DFT results

(La, Ta) co-doped monoclinic HfO2 (P21/c) with 6.25% La and 6.25% Ta on the cation sites, in-plane lattice fixed to the polar phase's (001) plane at 0% biaxial strain, most stable orientation of this phase, one Hf28La2Ta2O64 special quasirandom structure | DFT-LDA (remark: not checked against measurements) | mean static permittivity (at fixed strain): 18.7 | static permittivity normal to the film (at fixed strain, with its long axis along the film's normal and its twofold axis in the film's plane): 15.4 | mean optical permittivity: 5.08 | lowest principal static permittivity (at fixed strain): 15.1 | middle principal static permittivity (at fixed strain): 19.9 | highest principal static permittivity (at fixed strain): 21.1
ordered Hf0.5Zr0.5O2 [Cmmm, No. 65], substitutional Au impurity at the Zr site (AuZr) | HSE | distance from the Au atom to its nearest neighbour, O (charge +1): 2.00 Å | displacement of the Au atom from the lattice site (charge +1): 0.00 Å | distance from the Au atom to its nearest neighbour, O (charge -1): 2.02 Å | displacement of the Au atom from the lattice site (charge -1): 0.00 Å | distance from the Au atom to its nearest neighbour, O (charge -2): 2.16 Å | displacement of the Au atom from the lattice site (charge -2): 0.00 Å
tetragonal BaTiO3 [P4mm], interstitial P | r2SCAN with HSE06 band edges (remark: the perfect host is probably unstable at 0 K; a lower state may be missing; a further charge may be stable) | highest stable charge: 5 e
C [P6_3/mmc, No. 194], layered graphitic form, fully relaxed shear deformation on the (0001)[1-100] slip system | r2SCAN+rVV10 (remark: so low a stress is rough, and there may be a later peak; past the peak, where the crystal may have given way) | true shear stress (at 7% shear strain): 0.19 GPa
substitutional Si at the Hf site in an amorphous HfO2 stack between Ti3AlC(001) electrodes, 3.2 Å from the electrode's outer plane at interface 1, in the amorphous HfO2, at a site bonded to 1 Al + 5 O, 7.2×10¹³ per cm² | GGA-PBEsol (remark: one site in one model; not checked against measurements) | formation energy at the electrode's Fermi level (against Si and hcp Hf): 3.30 eV
hydrogenated a-SiCN containing 21 atom % H (Si46N32C26H28 supercell), reaction Si-C + NH3 → Si-NH2 + H-C of one molecule with one Si-C bond, for one 1.91 Å Si–C bond selected for low product energy, attacked Si coordinated by 2 N and 2 C, leaving C by 1 H and 3 Si, at 84°, 114° and 122° to the breaking bond | r2SCAN on r2SCAN+rVV10 geometries (remark: barely checked against measurements; the glass is a bond-switching model; this glass's gap and easiest reactions may be those of defects; probably about 0.2 eV too low, to judge by coupled cluster on molecules) | transition-state energy (relative to the free gas and the empty glass): 1.58 eV | activation barrier (from the molecule's lowest state beside the bond): 0.75 eV
the aqueous cleavage of the Si-O bond of Si(OSiH3)(OH)2-OSiH3 (a cluster model of SiO2) by water (helped by ethylenediamine), 3 further explicit waters, etchant at 1 mol/L, associative path | B3LYP-D4/C-PCM (remark: this method missed its lab check) | Gibbs energy rise at 25 °C (between the two points that set ωB97M-V's barrier): 70.7 kJ/mol
clean copper (111) surface, reaction C2H5O* → C2H5* + O* at a full inhibitor layer of ethanol (bound by EtOH → C2H5O* + ½ H2; 4.7 per nm²), in-plane cell area 1.48 nm² | transition-state theory on r2SCAN+rVV10 (remark: this method missed its lab check on layers' densities and losses; the product can fall back, so it assumes a further step that takes 1 s; the products may lie far above their lowest places; with estimated vibrations) | log10 of the net rate per site in s⁻¹, ignoring competing reactions (150 °C): -8.9 | log10 of the net rate per site in s⁻¹, ignoring competing reactions (250 °C): -7.1 | log10 of the net rate per site in s⁻¹, ignoring competing reactions (350 °C): -5.9 | log10 of the net rate per site in s⁻¹, ignoring competing reactions (450 °C): -5.1